DFT results

TPSS predicts that a neutral vacant N site (site 2 of 2) in TaNbN (space group P31m) (27-atom cell, from the pure elements) (remark: doubtful: it includes the strain energy of another functional's geometry) has a formation energy of 3.65 eV.

DFT-LDA predicts that a neutral Sb-on-Al antisite in InAl2AsSb2 (space group I-4m2) (30-atom cell) has a mean outward shift of the defect site's first shell of neighbours of 0.236 Å and a largest shift of a host atom of 0.426 Å.

r2SCAN meta-GGA predicts that the (100) surface of SiGe₅ (space group I4̄m2) (8.0 Å film, hydrogen-capped) has an electron affinity of 3.16 eV.

PBE+U predicts that a two-dimensional structure of orthorhombic CrI₂ (1 layer) has a magnetic moment of 1.33 μB per atom.

GGA-PBE gives the (11-20) surface of LuYO3 (space group P3m1) (7.2 Å film) an ionization energy of 4.48 eV.

revPBE predicts that Ta₂NbC₃ (space group P3̄m1) has a density of states within about 0.2 eV of the Fermi level of 0.299 states/eV per atom.

GGA-PBEsol predicts that the (112̄0) surface of CuTaO₃ (space group R3̄c) (7.8 Å film) has a mean distance to the nearest neighbour of 1.879 Å, a distance between the film's outermost nuclei of 7.675 Å and a shortest distance between two atoms of 1.802 Å.

GGA-PBE predicts that SnGeO₄ (space group C2) has a formation energy of -1.43 eV per atom.

vdW-DF-cx gives the (112̄0) surface of BaGeF₆ (space group R3̄m) (7.5 Å film) an electron affinity of 3.45 eV.

GGA-PBE predicts that the (110) surface of InSb (9.3 Å film) has an electron affinity of 3.87 eV. When the (110) surface of InSb (F-43m) is measured, the electron affinity is 4.59 eV (single crystal, (110) face, photoelectric threshold minus gap).

GGA-PBEsol predicts that the (001) surface of monoclinic HfO₂ (7.9 Å film) (remark: doubtful: it includes the strain energy of another functional's geometry) has a surface energy of 1.55 J/m².

GGA-PBE predicts that a neutral vacant Pt site in Ir₂PtNiSi₄ (space group Pm) (32-atom cell) has a density of states within about 0.4 eV of the Fermi level of 0.247 states/eV per atom.